Calculations on CaSb2 in P21/m, No. 11 with r2SCAN+rVV10, for the best-conducting or the mean polarisation yield an energy of the lowest plasmon for the best-conducting or the mean polarisation of 14.25 eV.
Calculations on SrMgCd3 in I-4m2 with r2SCAN, for the best-conducting or the mean polarisation yield an energy of the lowest plasmon for the best-conducting or the mean polarisation of 8.43 eV.
With r2SCAN, for the best-conducting or the mean polarisation, we obtain for PdCa2 in Pnma, No. 62 an energy of the lowest plasmon for the best-conducting or the mean polarisation of 9.15 eV.
Calculations on V2Pd in Fmmm (wavelength: 633, thickness: 10) with PBEsol, for the best-conducting or the mean polarisation yield an energy of the lowest plasmon for the best-conducting or the mean polarisation of 10.08 eV.